First-principles data

According to r²SCAN, a freestanding 1.28-nm-thick (0001)-oriented thin film of WC (tungsten carbide) (P-6m2) (9 atomic layers thick, W-terminated top and bottom, top side covered with 6.8 ordered N adatoms per nm², current in the [1-100] direction at 300 K) (remark: not checked against measurements) has a Sharvin conductance per unit width of 7.36 G₀/nm, a ballistic electrical conductance divided by cross-section area of 0.446 ×10¹⁵ S/m², a ratio of ballistic conductance per cross-sectional area to that of the bulk of 1.69, a conductivity relative to bulk at the same constant relaxation time of 1.35 and a ballistic conductance relative to the clean film along the same crystal direction of 1.13.
According to PBEsol on rescaled r2SCAN geometries, a free-standing 1.3 nm thick (110) film of Al3Sc (Pm-3m) (9 atomic layers, both faces Al-terminated, with 4.2 F atoms/nm² adsorbed in an ordered layer on the top face, 300 K, current along [001]) (remark: not checked against measurements) has a Sharvin conductance per unit width of 9.59 G₀/nm, a ballistic electrical conductance divided by cross-section area of 0.573 ×10¹⁵ S/m², a ratio of ballistic conductance per cross-sectional area to that of the bulk of 0.981, a conductivity relative to bulk at the same constant relaxation time of 0.666 and a ballistic conductance relative to the clean film along the same crystal direction of 0.917.
According to GGA-PBEsol, a free-standing 0.49 nm thick (110) film of Ni (Fm-3m) (4 atomic layers, 300 K, current along [001]) (remark: not checked against measurements) has a Sharvin conductance per unit width with EF shifted by -0.2 eV of 8.88 G₀/nm, a Sharvin conductance per unit width with EF shifted by -0.1 eV of 8.52 G₀/nm, a Sharvin conductance per unit width with EF shifted by +0.1 eV of 9.67 G₀/nm and a Sharvin conductance per unit width with EF shifted by +0.2 eV of 9.59 G₀/nm.
At the PBEsol + non-self-consistent spin-orbit coupling on rescaled r2SCAN geometries level, a freestanding 0.59-nm-thick (001)-oriented thin film of TaAs (tantalum arsenide) (I4_1md) (non-symmetric slab, 4 layers of atoms, tantalum-terminated upper face decorated with ordered oxygen adatoms (8.4 nm⁻²), at 300 K, current parallel to the less resistive <100> axis in the film plane) (remark: not checked against measurements) shows a Sharvin conductance per unit width with EF shifted by -0.2 eV of 3.88 G₀/nm, a Sharvin conductance per unit width with EF shifted by -0.1 eV of 4.17 G₀/nm, a Sharvin conductance per unit width with EF shifted by +0.1 eV of 4.26 G₀/nm and a Sharvin conductance per unit width with EF shifted by +0.2 eV of 4.30 G₀/nm.
According to PBEsol on rescaled r2SCAN geometries, a freestanding 0.74-nm-thick (111)-oriented thin film of Mo3Si (molybdenum silicide) (Pm-3n) (11 atomic layers, Si-terminated on both sides, T = 300 K, transport along [10-1]) (remark: not checked against measurements) has a Sharvin conductance per unit width with EF shifted by -0.2 eV of 3.81 G₀/nm, a Sharvin conductance per unit width with EF shifted by -0.1 eV of 2.96 G₀/nm, a Sharvin conductance per unit width with EF shifted by +0.1 eV of 2.10 G₀/nm and a Sharvin conductance per unit width with EF shifted by +0.2 eV of 2.08 G₀/nm.
At the PBEsol + non-self-consistent spin-orbit coupling on rescaled r2SCAN geometries level, a freestanding 1.3-nm-thick (0001)-oriented thin film of TaN (tantalum nitride) (P-6m2) (9 atomic layers thick, Ta-terminated top and bottom, top side covered with 6.7 ordered Cl adatoms per nm², current in the [1-100] direction at 300 K) (remark: not checked against measurements; a slightly lower magnetic state may exist; the adsorbed atoms are so close that they probably repel and overlap) shows a Sharvin conductance per unit width of 4.48 G₀/nm, a ballistic electrical conductance divided by cross-section area of 0.269 ×10¹⁵ S/m², a ratio of ballistic conductance per cross-sectional area to that of the bulk of 14.2 and a conductivity relative to bulk at the same constant relaxation time of 12.8.
At the RPBE on rescaled r2SCAN geometries level, a freestanding 2.9-nm-thick (110)-oriented thin film of Mo (Im-3m) (13-atomic-layer slab, ordered F adsorption on the top side at a coverage of 7.1 × 10¹⁴ atoms/cm², conduction along [001] at 300 K) (remark: not checked against measurements) shows a Sharvin conductance per unit width with EF shifted by -0.2 eV of 38.4 G₀/nm, a Sharvin conductance per unit width with EF shifted by -0.1 eV of 39.2 G₀/nm, a Sharvin conductance per unit width with EF shifted by +0.1 eV of 40.1 G₀/nm and a Sharvin conductance per unit width with EF shifted by +0.2 eV of 42.1 G₀/nm.
At the PBEsol + non-self-consistent spin-orbit coupling on rescaled r2SCAN geometries level, a free-standing 1.04 nm thick (0001) film of Pt2Al3 (P-3m1) (10 atomic layers, both faces Al-terminated and cut 0.97 Å above the next Pt layer, 300 K, current along [1-100]) (remark: not checked against measurements) shows a Sharvin conductance per unit width with EF shifted by -0.2 eV of 6.97 G₀/nm, a Sharvin conductance per unit width with EF shifted by -0.1 eV of 6.46 G₀/nm, a Sharvin conductance per unit width with EF shifted by +0.1 eV of 5.39 G₀/nm and a Sharvin conductance per unit width with EF shifted by +0.2 eV of 5.15 G₀/nm.
At the PBEsol on rescaled r2SCAN geometries level, a freestanding 0.67-nm-thick (010)-oriented thin film of NiSi (nickel silicide) (Pnma) (4-atomic-layer slab, ordered Cl adsorption on the top side at a coverage of 3.5 × 10¹⁴ atoms/cm², conduction along [100] at 300 K) (remark: not checked against measurements) shows a Sharvin conductance per unit width with EF shifted by -0.2 eV of 3.61 G₀/nm, a Sharvin conductance per unit width with EF shifted by -0.1 eV of 3.95 G₀/nm, a Sharvin conductance per unit width with EF shifted by +0.1 eV of 4.75 G₀/nm and a Sharvin conductance per unit width with EF shifted by +0.2 eV of 5.32 G₀/nm.
At the PBEsol on rescaled r2SCAN geometries level, a freestanding 1.19-nm-thick (111)-oriented thin film of Au (Fm-3m) (5-atomic-layer slab, ordered F adsorption on the top side at a coverage of 6.8 × 10¹⁴ atoms/cm², conduction along [1-21] at 300 K) (remark: not checked against measurements) shows a Sharvin conductance per unit width of 10.9 G₀/nm, a ballistic electrical conductance divided by cross-section area of 0.718 ×10¹⁵ S/m², a ratio of ballistic conductance per cross-sectional area to that of the bulk of 0.813, a conductivity relative to bulk at the same constant relaxation time of 0.658 and a ballistic conductance relative to the clean film along the same crystal direction of 0.832.
At the PBEsol on rescaled r2SCAN geometries level, a freestanding 0.46-nm-thick (111)-oriented thin film of W (Im-3m) (5-atomic-layer film with current flowing along [10-1] at 300 K) (remark: not checked against measurements; very sensitive to the Fermi level) shows a Sharvin conductance per unit width with EF shifted by +0.1 eV of 1.58 G₀/nm.
At the RPBE on rescaled r2SCAN geometries level, a freestanding 3.11-nm-thick (110)-oriented thin film of CuAl2 intermetallic (I4/mcm) (29 atomic layers, Al termination on both faces, as-cut d12 = 1.35 Å to the subsurface Al layer, ordered N overlayer on the top face, coverage 4.9 atoms nm⁻², T = 300 K, I ∥ [001]) (remark: not checked against measurements) shows a Sharvin conductance per unit width with EF shifted by -0.2 eV of 26.2 G₀/nm, a Sharvin conductance per unit width with EF shifted by -0.1 eV of 25.8 G₀/nm, a Sharvin conductance per unit width with EF shifted by +0.1 eV of 25.8 G₀/nm and a Sharvin conductance per unit width with EF shifted by +0.2 eV of 26.1 G₀/nm.